Calculated properties

## orthorhombic Ti4NiAl7 (space group No. 71), (001) slab, 12.0 Å thick
HSE06 results
remark: doubtful: it includes the strain energy of another functional's geometry
surface energy γ: 1.88 J/m²

## trigonal TaWN2 (space group No. 156)
r2SCAN+SOC results
density of states within about 0.4 eV of the Fermi energy: 0.550 states/eV per atom

## rhombohedral Rh3Cu (space group No. 166), (11-20) slab, 4.0 Å thick
LDA results
density of states within about 0.2 eV of the Fermi energy: 1.915 states/eV per atom

## monoclinic Ag4Cu3 (space group No. 12), (001) slab, 15.1 Å thick
HISS results
remark: doubtful: it includes the strain energy of another functional's geometry
surface energy γ: 0.94 J/m²

## NbW2C3 (space group P-6m2), S substituting for C (next to 6 W), 1 in 12
HSE06 results
substitution energy: -0.14 eV

## wurtzite GaN (space group No. 186), Ga-site Be (Be(Ga)), on 1 of 18 sublattice sites
r2SCAN+rVV10 results
substitution energy: 1.22 eV

## Ti6Bi2P (space group P-62m)
MACE-MPA-0 (machine-learned potential) results
lowest ω_opt(Γ) (< 0 if imaginary): 81.93 1/cm

## orthorhombic ZrV7C4S4 (space group No. 36), distant pair
LDA results
density of states within about 0.4 eV of the Fermi energy: 0.699 states/eV per atom

## monoclinic In5Al2As6Sb (space group No. 8)
PBE0 results
calculated largest gap near EF: 1.166 eV
calculated E_gap (HOMO-LUMO): 1.166 eV

## orthorhombic ordered Ba0.75Sr0.25Se0.25Te0.75 (space group No. 38)
HSE06 results
calculated bandgap energy: 2.37 eV

## NaReF6 (space group Fm-3m), (001) surface, 4.2 Å film
r2SCAN results
spin polarisation of the electronic states near the Fermi level: 100 %
maximum spin magnetic moment on a single atom: 1.106 Bohr magnetons

## monoclinic La2Cl5At (space group No. 6), neutral vacant La site (Va(La)) (next to 1 At and 8 Cl), 32-atom simulation cell
PBEsol results
remark: doubtful
total spin magnetic moment of the cell: 3 Bohr magnetons

## tetragonal KAgC2 (space group No. 123), (110) slab, 14.9 Å thick
WC results
electron affinity: 2.84 eV

## monoclinic AlNbO4 (space group No. 3)
r2SCAN+D3(BJ) results
formation enthalpy: -2.89 eV per atom

## cubic TiVMoCo (space group No. 216), (110) slab, 6.3 Å thick
r2SCAN results
⟨dNN⟩: 2.508 angstrom
geometric slab thickness excluding atomic radii: 4.347 angstrom
shortest interatomic distance: 2.452 angstrom

## IrCo2Ga (space group F-43m), (110) surface, 4.1 Å film
HSE06 results
calculated bandgap energy: 0.00 eV

## VPd2, (100)-oriented film, roughly 12 Å in thickness, outermost Pd sites occupied by Cu
r2SCAN results
workfunction: 4.50 eV

## rhombohedral RbBrF2 (space group No. 166), (11-20) slab, 4.6 Å thick
r2SCAN+D3(BJ) results
electron affinity: 2.87 eV

## rhombohedral VTa2NbC4 (space group No. 160), (11-20) slab, 4.6 Å thick
PBEsol+DMFT results
long-time d-shell moment in the paramagnet (maximum over sites): 0.197 Bohr magnetons
instantaneous d-shell moment (maximum over sites): 1.777 Bohr magnetons
quasiparticle mass enhancement 1/Z: 1.086

## rhombohedral Al2InGa3PAs5 (space group No. 146)
HSE06 results
density: 4.665 g/cm^3
⟨dNN⟩: 2.446 angstrom
cell parameter a: 6.969 angstrom
length of lattice vector c: 19.89 angstrom
average distance from In to its 4 nearest neighbors: 2.594 angstrom
average distance from Al to its 4 nearest neighbors: 2.437 angstrom

## MnPd12Au3 (space group P4/mmm), Cu substituting for Pd (site 5 of 5), 1 in 24
PBEsol results
density of states within about 0.4 eV of the Fermi energy: 1.140 states/eV per atom
spin polarisation of the electronic states near the Fermi level: 4.18 %
maximum spin magnetic moment on a single atom: 3.903 Bohr magnetons

## Hf5Si3 (space group P-31m), La substituting for Hf (15-fold site), 1 in 30
HSE06 results
remark: doubtful: it includes the strain energy of another functional's geometry
substitution energy: 1.45 eV

## tetragonal ScAg8 (space group No. 139), neutral Sc-on-Ag antisite (Sc(Ag)) (next to 11 Ag and 1 Sc), 27-atom simulation cell, Ag-rich chemical potentials
HSE06 results
remark: doubtful: it includes the strain energy of another functional's geometry
energy of formation: 0.12 eV

## orthorhombic TaW6Mo (space group No. 65), neutral vacant W site (Va(W)) (site 2 of 3), supercell size: 32 atoms, reference: pure elements
r2SCAN+rVV10 results
energy of formation: 3.91 eV